DFT results

cubic Pb3La [Pm-3m], at 2 GPa by r²SCAN+D3(BJ) -> computed VBM–CBM gap 0.00 eV [expt.: Pb3La (Cu3Au type, Pm-3m) at ambient pressure: band gap = 0 eV (a metal, no gap)]
trigonal Nb2Ru3Ti [P-3m1] by DFT-PBEsol -> computed VBM–CBM gap 0.00 eV
sanmartinite (WZnO4) by HSE06@PBE -> computed VBM–CBM gap 4.73 eV
SrCu2Se2 [I4/mmm], on the lattice of BaCu2Se2 by DFT-PBEsol -> computed VBM–CBM gap 0.35 eV
tetragonal Pt2Si, at 3 GPa by DFT-r2SCAN -> computed VBM–CBM gap 0.00 eV
zinc blende ZnO, +2% uniaxial strain along [001] by PBE0@PBE -> computed VBM–CBM gap 3.15 eV [expt.: unstrained ZnO (zinc blende, F-43m): band gap = 3.27 eV]
tetragonal B2AsSb [P-4m2], at 12 GPa by GW (G0W0@PBE) -> computed VBM–CBM gap 1.16 eV
trigonal Mg2SrSb2 [P-3m1], on the lattice of CaMg2Sb2 by DFT-r2SCAN -> computed VBM–CBM gap 1.12 eV
2H-SnS2, -1% biaxial strain in the (0001) plane by PBE+D3 -> computed VBM–CBM gap 1.16 eV [expt.: unstrained SnS2 (2H, P-3m1): band gap = 2.2 eV (indirect)]
α-AlF3 [R-3c], +3% biaxial strain in the (0001) plane by GW (G0W0@PBE) -> computed VBM–CBM gap 12.28 eV [expt.: unstrained AlF3 (R-3c): band gap = 11.0 eV (approximate value)]
cubic ZnS [F-43m], on the lattice of ZnSe by B3LYP -> computed VBM–CBM gap 2.86 eV [expt.: unstrained ZnS (cubic, F-43m): band gap = 3.8 eV (single crystal)]
ZrTiNi2Sn2 [P-4m2] by DFT-PBEsol -> computed VBM–CBM gap 0.46 eV